Computed values

## polar orthorhombic (Pca21) ZrO2 with Sc on 6.25% of the cation sites and compensating vacancies on 1.56% of the O sites, (111) film at 0% biaxial strain, one quasi-random Zr30Sc2O63 cell, single domain, axis 1 the long one and 3 along the polarization as counted from fluorite
DFT (PBEsol) results
remark: not checked against measurements
piezoelectric constant d33,f of a clamped film (along its normal): -1.35 pm/V

## MgO (space group Fm$\bar{3}$m), O PKA, 24.8 eV PKA bonded to 6 Mg, 184-atom supercell, 0 K, recoil along [-0.24 -0.73 1], 37° from the direction to a bonded neighbor, impact parameter 0.7 Å relative to the O atom 2.9 Å ahead, single trajectory
RPBE on r2SCAN geometries results
remark: not checked against measurements
energy stored in the relaxed damage: 9.67 eV

## amorphous mixed oxide of indium, gallium and zinc in the atomic proportions 2:1:1, Zn atom (bonded to 4 O; 3.92 Å from the defect) at an O vacancy (charge +2; the missing O was bonded to 4 In; nearest metals In at 2.1 Å, In at 2.2 Å, In at 2.6 Å, In at 2.9 Å and In at 3.5 Å)
LAK on r2SCAN geometries results
remark: such values missed their lab check; a learned potential made the glass
quadrupole coupling C_Q of ⁶⁷Zn: 20.5 MHz

## (Al, Sb) co-doped anatase TiO$_2$ (4 Al_Ti + 4 Sb_Ti in 8 f.u.), most stable ordering identified (P2/c), optimized at zero stress
DD-PBE0 on r2SCAN+rVV10 geometries results
remark: not checked against measurements
calculated band gap: 5.57 eV

## clean Si(001)-2×1, neutral In atom on Si's site, 2.36 nm² cell
HSE06-D3(BJ)//r2SCAN+rVV10 results
remark: r2SCAN+rVV10 missed its lab check; its electronic state is in doubt; may include the trapping of the dopant's carrier
segregation energy from the ninth atomic layer to the top atomic layer (negative if favourable): -1.80 eV
segregation energy from the ninth atomic layer to the second atomic layer (negative if favourable): -1.05 eV
segregation energy from the ninth atomic layer to the third atomic layer (between the dimer rows) (negative if favourable): -0.71 eV
segregation energy from the ninth atomic layer to the third atomic layer (under a dimer row) (negative if favourable): -0.97 eV
segregation energy from the ninth atomic layer to the fourth atomic layer (between the dimer rows) (negative if favourable): -0.54 eV
segregation energy from the ninth atomic layer to the sixth atomic layer (negative if favourable): -0.13 eV

## MoSi$_2$ (space group I4/mmm), Ag$_{\mathrm{i}}$ migration
DFT (r2SCAN) results
remark: not checked against measurements; may not be converged with the cell's size
solution energy at the highest saddle (against bulk Ag): 9.22 eV

## β-Si$_3$N$_4$ (space group P6$_3$/m), substitutional boron impurity at the silicon site (B$_{\mathrm{Si}}$)
DD-RSH-CAM results
remark: this method missed its lab check
lowest stable charge: -1 e

## cubic Y2O3 (space group Ia-3), Hf on Y's site, in its lowest form at each charge
hybrid DFT (HSE06) results
remark: the supercell may bias an open shell's anisotropy; its two charges lie on unlike sites or axes; not checked against measurements
transition level above the valence band top at a hydrostatic volume change of -1.5% (0/-1): 5.544 eV
transition level above the valence band top at a hydrostatic volume change of +1.5% (0/-1): 5.416 eV
transition level above the valence band top at -2% biaxial strain in the (001) plane in the most favourable orientation (0/-1): 5.533 eV
transition level above the valence band top at +2% biaxial strain in the (001) plane in the most favourable orientation (0/-1): 5.311 eV
transition level above the valence band top at -1% strain under uniaxial stress along [110] in the most favourable orientation (0/-1): 5.476 eV
transition level above the valence band top at +1% strain under uniaxial stress along [110] in the most favourable orientation (0/-1): 5.440 eV

## gas-phase reaction NbFCl4 → NbCl4 + F
a collision-limit estimate on r2SCAN-D4//PBE0-D3(BJ) results
remark: not checked against measurements
log10 of an upper bound on the high-pressure rate constant in s⁻¹ (200 °C): -33.5
log10 of an upper bound on the high-pressure rate constant in s⁻¹ (300 °C): -24.6
log10 of an upper bound on the high-pressure rate constant in s⁻¹ (400 °C): -18.4

## Au(111) with 0.9×10¹⁴ Cl/cm² on its terrace, etch step *Au + *Cl → AuCl(g) (the Au is an adatom, and takes Cl from the terrace), 1.16 nm² supercell
RPBE//r2SCAN+rVV10 results
remark: not checked against measurements; a higher saddle may lie on the way
activation barrier: 0.01 eV
reverse barrier (from the adsorbed products): 0.31 eV
overall barrier (largest rise from any state to a later one, desorption included): 1.17 eV

## H$_2$O adsorbate on Si–H-functionalized α-cristobalite SiO$_2$(101) (Si–H: 4.9 nm⁻²), adsorbed without dissociation, 0.61/nm²
rev-vdW-DF2//r2SCAN+rVV10 results
remark: not checked against measurements
adsorption energy (negative if bound): -0.22 eV

## Pca2₁ HfO$_2$ with 6.25% Te on the cation sites, fully relaxed, single Hf$_{30}$Te$_2$O$_{64}$ SQS
DFT (r2SCAN) results
remark: not checked against measurements
lattice constant a: 5.272 Å
lattice constant b: 5.049 Å
lattice constant c: 5.071 Å

## metathesis reaction Ga(CH$_3$)$_3$ + AlH$_3$ → GaH(CH$_3$)$_2$ + AlH$_2$(CH$_3$) in the gas phase
ωB97M-V//ωB97X-D3(BJ) results
remark: not checked against measurements
reaction enthalpy at 298 K: -12.8 kJ/mol
Gibbs energy of reaction at 100 °C and 1 bar: -21.9 kJ/mol
Gibbs energy of reaction at 200 °C and 1 bar: -24.4 kJ/mol
Gibbs energy of reaction at 300 °C and 1 bar: -26.9 kJ/mol
Gibbs energy of reaction at 400 °C and 1 bar: -29.4 kJ/mol

## bare W(110) slab, reaction [C5H13O2Si]* + Mo(CO)6 → [C5H13O2Si]Mo(CO)5* + CO at a full inhibitor layer of trimethoxy(propyl)silane (bound by Si(nPr)(OMe)3 → SiC5H13O2* + CH2O* + ½ H2; 2.0 per nm²), surface cell area 1.48 nm²
rev-vdW-DF2//r2SCAN+rVV10 results
remark: not checked against measurements; an unconfirmed saddle
transition-state energy (relative to the separated reactants): 1.17 eV
activation barrier (from the adsorbed state): 1.73 eV

## alpha-Al$_2$O$_3$ (space group R$\bar{3}$c), substitutional fluorine impurity at the oxygen site paired with an aluminum vacancy (F$_{\mathrm{O}}$–V$_{\mathrm{Al}}$), most favourable atomic arrangement for each defect charge
hybrid DFT (HSE06) results
remark: the supercell may bias an open shell's anisotropy; not checked against measurements
slope of the formation energy with tensile biaxial strain in the (001) plane (charge -1, Fermi level at the valence band top): -145 meV/%
slope of the formation energy with tensile strain under uniaxial stress along [100] (charge -1, Fermi level at the valence band top, minimum over orientations): -56 meV/%
slope of the formation energy with tensile strain under uniaxial stress along [100] (charge -1, Fermi level at the valence band top, maximum over orientations): -46 meV/%

## reaction IrO$_2$H$_2$(g) + e⁻ → IrO$_2$H⁺(g) + H(g) + 2e⁻
ωB97M-V//ωB97X-D3(BJ) results
remark: not checked against measurements
thermochemical threshold energy at 0 K: 12.80 eV

## a-InGaZnO$_4$ (low density, 4.75 g/cc), O atom (of a hydroxyl; neighbours Zn at 2.03 Å (which has 4 O), Zn at 2.09 Å (4 O), In at 2.15 Å (5 O); H at 0.980 Å; 0.98 Å from the defect) at interstitial H (charge +1; as a hydroxyl; nearest metals Zn at 2.4 Å, In at 2.5 Å, Zn at 2.8 Å, Zn at 2.9 Å and Ga at 3.2 Å), smeared by 1 eV, energy axis anchored to the peak position measured for ZnO
LAK with a full core hole on r2SCAN geometries results
remark: such values missed their lab check; a learned potential made the glass; includes a lasting rearrangement of the glass
onset of the O K-edge absorption (where the cross-section reaches 0.25 Mb): 533.57 eV
centroid of the O K-edge absorption (over 528 to 548 eV): 539.58 eV
peak energy of the O K-edge absorption (1st of 2 peaks): 535.5 eV
peak energy of the O K-edge absorption (2nd of 2 peaks): 538.4 eV

## interstitial O in non-crystalline In-Zn oxide of metal ratio In:Zn = 1:5, at a site where it rests at charge 0 as a peroxide ion, with O bonded to In at 2.19 Å, Zn at 2.32 Å, and O bonded to Zn at 1.99 Å, Zn at 2.02 Å, In at 2.34 Å, Fermi level at the conduction band minimum, against ½O2
DFT (r2SCAN) results
remark: a learned potential made the glass; not checked against measurements, and a related check on crystals missed; a single hole may be bound too weakly; one site in one model
formation energy (charge -1): -0.45 eV

## the gas-phase dissociative electron attachment e⁻ + SeH(OEt) → SeH + OEt⁻
ωB97M-V//ωB97X-D3(BJ) results
remark: not checked against measurements
thermochemical threshold energy at 0 K: 0.52 eV

## cubic In$_2$O$_3$, substitutional aluminum impurity at the indium site (Al$_{\mathrm{In}}$), charge +1, spin 1/2, on the In site with 6 O at a mean 2.19 Å, about C2 symmetry, nucleus: O with 1 Al at 1.93 Å and 2 In at 2.33 to 2.34 Å, with the most spin, mean of 2 alike
r2SCAN on HSE06 geometries results
quadrupole coupling eQVzz/h of ¹⁷O: -6.61 MHz
net spin on the atom (in its Voronoi cell): 0.448 electrons

## gas-phase ion-pair formation e⁻ + ZrCl3(OiPr) → ZrCl2(OiPr)⁺ + Cl⁻ + e⁻
B2GP-PLYP-D3(BJ)//ωB97X-D3(BJ) results
remark: not checked against measurements
thermochemical threshold energy at 0 K: 8.48 eV

## the reaction CH3CH* → CH3* + CH* on Ru(10-15)
rev-vdW-DF2 results
C-C distance in the transition state (breaking bond): 1.96 Å
magnitude of the transition state's imaginary frequency (rigid slab): 520 cm-1
net Bader charge on the adsorbate in the transition state: -0.47 e
zero-point correction to the forward barrier: -0.08 eV

## clean AlN(10$\bar{1}$0), C atom (in C2H7Si; bonded to 3 H and Si; one of 2 alike) of reacted SiHMe3 (split into C2H7Si (on Al and N) and CH3 (on Al)), surface concentration Γ = 1.08 nm⁻²
PBEsol ΔSCF on r2SCAN+rVV10 geometries results
remark: not checked against measurements; other products may be lower
core-level C 1s binding-energy shift (relative to C bonded to 3 H and Si in gaseous SiHMe3): -0.78 eV

## gas-phase reaction SMe2 → SMe + Me
PBE0-D3(BJ) results
S-C distance to the leaving ligand in the reactant: 1.796 Å
total Wiberg-Mayer bond order to the leaving ligand: 1.03
relaxed force constant of the bond that breaks: 316 N/m
Bader charge on the leaving ligand in the reactant: -0.01 e
electronic dissociation energy to unrelaxed fragments: 354 kJ/mol